r2SCAN predicts that DyGa3 in P63/mmc has a n(Dy 5d) per atom summed over filled states of 2.4, a DOS-weighted average of E − EF over occupied Dy 5d states of -2.67 eV, a n(Ga 4s) per atom summed over filled states of 1.1, a DOS-weighted average of E − EF over occupied Ga 4s states of -6.28 eV, a n(Ga 4p) per atom summed over filled states of 2.0 and a DOS-weighted average of E − EF over occupied Ga 4p states of -3.49 eV. r2SCAN gives orthorhombic Ba(H2PO4)2 a n(O 2p) per atom summed over filled states of 5.1 and a VBM-referenced center of mass of the occupied O 2p partial DOS of -2.59 eV. r2SCAN predicts that ScRuPtAl in Pmmm has a n(Sc 3d) per atom summed over filled states of 1.8, a DOS-weighted average of E − EF over occupied Sc 3d states of -3.03 eV, a n(Ru 4d) per atom summed over filled states of 7.6, a DOS-weighted average of E − EF over occupied Ru 4d states of -2.22 eV, a n(Pt 5d) per atom summed over filled states of 9.0 and a DOS-weighted average of E − EF over occupied Pt 5d states of -4.19 eV. r2SCAN+rVV10 predicts that Sr2PbCl6 in P42/mnm has a n(Pb 6s) per atom summed over filled states of 2.0, a VBM-referenced center of mass of the occupied Pb 6s partial DOS of -5.53 eV, a n(Pb 6p) per atom summed over filled states of 1.2, a n(Cl 3p) per atom summed over filled states of 5.7 and a VBM-referenced center of mass of the occupied Cl 3p partial DOS of -1.49 eV. r2SCAN+U gives xanthiosite (Ni3(AsO4)2) a n(O 2p) per atom summed over filled states of 5.1 and a VBM-referenced center of mass of the occupied O 2p partial DOS of -3.08 eV. r2SCAN+U predicts that Eu2BiFeO7 in Imma has a n(Eu 5d) per atom summed over filled states of 1.0, a DOS-weighted average of E − EF over occupied Eu 5d states of -3.66 eV, a n(Eu 4f) per atom summed over filled states of 6.3, a DOS-weighted average of E − EF over occupied Eu 4f states of -1.30 eV, a n(Bi 6s) per atom summed over filled states of 1.0 and a DOS-weighted average of E − EF over occupied Bi 6s states of -10.03 eV. r2SCAN predicts that SrThV2O8 in I-4m2 has a n(O 2p) per atom summed over filled states of 4.8 and a VBM-referenced center of mass of the occupied O 2p partial DOS of -1.74 eV. r2SCAN predicts that Mg3RhAu2In3 in P-62m has a n(In 5p) per atom summed over filled states of 2.7 and a DOS-weighted average of E − EF over occupied In 5p states of -3.26 eV. r2SCAN predicts that Nb5GaAs2 in I4/mcm has a n(Nb 4d) per atom summed over filled states of 4.3, a DOS-weighted average of E − EF over occupied Nb 4d states of -2.50 eV, a n(Ga 4s) per atom summed over filled states of 1.0, a DOS-weighted average of E − EF over occupied Ga 4s states of -7.60 eV, a n(Ga 4p) per atom summed over filled states of 2.3 and a DOS-weighted average of E − EF over occupied Ga 4p states of -3.46 eV. r2SCAN predicts that MoMnGaC in P63mc has a n(Ga 4p) per atom summed over filled states of 2.2, a DOS-weighted average of E − EF over occupied Ga 4p states of -3.89 eV, a n(C 2p) per atom summed over filled states of 3.2 and a DOS-weighted average of E − EF over occupied C 2p states of -5.58 eV. r2SCAN+rVV10 predicts that CaY2O2 in I4/mmm has a n(Y 4d) per atom summed over filled states of 1.4, a DOS-weighted average of E − EF over occupied Y 4d states of -4.16 eV, a n(O 2p) per atom summed over filled states of 4.9 and a DOS-weighted average of E − EF over occupied O 2p states of -5.54 eV. r2SCAN+U+rVV10 predicts that C6H13Cl2Fe2NO11 in Cc has a n(C 2p) per atom summed over filled states of 2.3, a VBM-referenced center of mass of the occupied C 2p partial DOS of -5.01 eV, a n(O 2p) per atom summed over filled states of 4.8, a VBM-referenced center of mass of the occupied O 2p partial DOS of -3.58 eV, a n(Cl 3p) per atom summed over filled states of 5.6 and a VBM-referenced center of mass of the occupied Cl 3p partial DOS of -0.97 eV. r2SCAN predicts that TiNb2Ge2 in P4/mbm has a n(Ge 4p) per atom summed over filled states of 2.9 and a DOS-weighted average of E − EF over occupied Ge 4p states of -3.98 eV. r2SCAN predicts that La4ZrN5 in I4 has a n(La 5d) per atom summed over filled states of 1.5, a DOS-weighted average of E − EF over occupied La 5d states of -2.92 eV, a n(La 4f) per atom summed over filled states of 0.2, a DOS-weighted average of E − EF over occupied La 4f states of -2.51 eV, a n(Zr 4d) per atom summed over filled states of 2.1 and a DOS-weighted average of E − EF over occupied Zr 4d states of -3.32 eV. r2SCAN gives CuInGa5 in P4/mmm a n(Cu 3d) per atom summed over filled states of 9.7, a DOS-weighted average of E − EF over occupied Cu 3d states of -3.92 eV, a n(In 5s) per atom summed over filled states of 1.1, a DOS-weighted average of E − EF over occupied In 5s states of -4.67 eV, a n(In 5p) per atom summed over filled states of 1.7 and a DOS-weighted average of E − EF over occupied In 5p states of -4.66 eV. r2SCAN+U gives Ba3Np2VO9 in Cc a n(V 3d) per atom summed over filled states of 3.1, a VBM-referenced center of mass of the occupied V 3d partial DOS of -2.13 eV, a n(O 2p) per atom summed over filled states of 4.9 and a VBM-referenced center of mass of the occupied O 2p partial DOS of -3.59 eV.